According to DFT (PBE), CrInO₃ (Pna2₁) (+1.6% equibiaxial strain in (100)) has a largest In–ligand distance in the first coordination shell of 2.456 Å and an εzz (z normal to the (100) plane) of -1.213 %.
At the EAM (force field) level, CoFeNi₂ (Pmm2) (remark: without LO-TO splitting) shows a highest-frequency Γ mode without LO–TO splitting of 311 1/cm.
At the DFT (PBEsol) level, a two-dimensional (2D) nanosheet of PtSTe (remark: doubtful) shows an electronic DOS in a window of about ±0.2 eV centered on the Fermi energy of 0.986 states/eV per atom.
According to DFT (PBE), ordered NiSi₀.₂₅Ge₀.₇₅ (Pm) (+3% biaxial (001) strain at constant perpendicular cell length) has a mean nearest-neighbour distance of 2.370 Å, a shortest Ge–X distance (X in the first shell) of 2.379 Å and a largest Ge–ligand distance in the first coordination shell of 2.953 Å.
According to DFT-LDA, fcc cobalt has a Debye characteristic temperature from elastic data of 551.8 K. In experiments on Co (Fm-3m), the Debye temperature is 410 K (cubic).
At the DFT (PBEsol) level, BInN₂ (P-6m2) shows an average volume per atom of 12 A^3/atom.
According to SCAN, InN₃Sc₂ (I4/mmm) has a calculated direct band gap of 0.979 eV.
At the PBE0+D3(BJ)-ATM level, Sc3GaN4 (P4/mmm) shows a calculated direct band gap of 1.940 eV.
At the PBE+D3(BJ) level, VSn2S6 (P-3m1) (-1% biaxial strain in the (0001) plane) shows a magnetic moment of 0.1 μB per atom.
According to r2SCAN meta-GGA, a two-dimensional (2D) nanosheet of ordered Sn₀.₅Ge₀.₅Bi₂Te₄ has a conduction band minimum below the vacuum level of 4.2 eV.
At the r2SCAN meta-GGA level, Ge₃Ru₂ (P-4c2) (+1.5% biaxial (001) strain at constant perpendicular cell length) shows a hole effective mass (harmonic mean over directions) of 0.296 mₑ, a total energy per atom referenced to zero strain of 8.705 meV per atom and a ⟨σ∥⟩ (tension positive) of 6.180 GPa.
At the PET-MAD-S 1.6 (machine-learned potential) level, B4NPSb2 (R3m) shows a formation energy of 0.4 eV atom⁻¹.
At the MACE-MPA-0 (machine-learned potential) level, CoGeIrSi (Pmn2₁) shows a modulus of rigidity (Hill average) of 78.50 GPa, an isotropic Young's modulus in the Voigt–Reuss–Hill (VRH) scheme of 204.6 GPa, a Poisson's ratio (Voigt–Reuss–Hill average) of 0.303, a polycrystalline longitudinal sound velocity of 5.160 km/s, a transverse acoustic velocity vT in polycrystalline form of 2.743 km/s and a Debye characteristic temperature from elastic data of 378.6 K.
At the PET-OMat-S (machine-learned potential) level, RuCoAl2 (Fm-3m) shows a modulus of rigidity (Hill average) of 107.5 GPa, an isotropic Young's modulus in the Voigt–Reuss–Hill (VRH) scheme of 270.0 GPa, a c11 of 307.7 GPa, a c12 of 123.1 GPa, a c44 of 119.0 GPa and a Poisson's ratio (Voigt–Reuss–Hill average) of 0.256.
At the PBEsol+U level, Ba₃O₉SnTi₂ (Cmmm) (at 10 GPa) shows an average volume per atom of 13 A^3/atom.
At the DFT (PBEsol) level, ordered Sn₀.₂₅Si₀.₇₅Se₂ (P-4) shows a ρ of 4.302 g/cm³, a mean nearest-neighbour distance of 2.310 Å, a cell length a of 5.832 Å, a unit cell dimension c of 9.472 Å and an average distance from the Si site to its 4 nearest neighbors of 2.293 Å.
According to DFT (PBE), GeO₆Si₂ (C2) (+2.4% equibiaxial strain in (001)) (remark: doubtful) has a hole effective mass (harmonic mean over directions) of 3.266 mₑ.
At the PBEsol0 level, NaLaTi2O6 (P4/mmm) (+5.4% shear strain between [100] and [001]) shows a calculated VBM–CBM gap of 4.0 eV.
At the r2SCAN meta-GGA level, silver indium telluride (P4/mmm) (remark: doubtful: it includes the strain energy of another functional's geometry) shows an energy relative to the R3m phase of 81.47 meV per atom.
According to DFT (PBE), Ni2GeSi (Pmc21) (+3% uniaxial strain along [001]) has an electronic DOS in a window of about ±0.2 eV centered on the Fermi energy of 0.324 states/eV per atom and a tension-positive uniaxial stress of 3.998 GPa.
At the DFT (PBE) level, CoMn₂Ni (Pmmm) (remark: doubtful: the average over energy may be far from the value at the Fermi level itself, and can even change the other way) shows an electronic DOS in a window of about ±0.4 eV centered on the Fermi energy of 1.291 states/eV per atom and a spin polarization ratio near the Fermi energy of -0.87 %.
At the DFT (PBE) level, TaTi2VO8 (Cm) (remark: doubtful: it includes the strain energy of another functional's geometry) shows a formation energy of -2.9 eV atom⁻¹.
At the PBE+D3(BJ) level, ZrCl3 (P63/mcm) (+0.75% uniaxial strain along [1-100]) shows a total energy per atom referenced to zero strain of 0.018 meV per atom and a tension-positive uniaxial stress of 0.144 GPa.
According to DFT (PBEsol), C₂O₆Sn (C222) has an effective mass of electrons of 0.64 mₑ.